When zinc-blende ZnO (biaxially strained by +2% in the (111) plane) is calculated with PBEsol on HSE06 bands + SOC, the directionally averaged electron mobility at 300 K is 339.1 cm²/(V s), the mean mobility of electrons parallel to the strained plane at T = 300 K is 354.2 cm²/(V s) and the electron mobility perpendicular to the strained plane at 300 K is 308.9 cm²/(V s). When unstrained ZnO (wurtzite, P63mc) is measured, the electron mobility is 200 cm²/(V s) (bulk). When ordered Sc0.5Al0.5N (R-3m) is calculated with PBEsol on HSE06 bands + SOC (remark: doubtful), the directionally averaged electron mobility at 300 K is 524.3 cm²/(V s), the electron mobility in the ab plane at 300 K is 510.3 cm²/(V s), the μe along c at 300 K is 552.4 cm²/(V s), the hole mobility μh at 300 K (averaged over directions) is 324.0 cm²/(V s), the μh in the basal plane at 300 K is 178.6 cm²/(V s) and the hole drift mobility μp (∥ c, T = 300 K) is 614.9 cm²/(V s).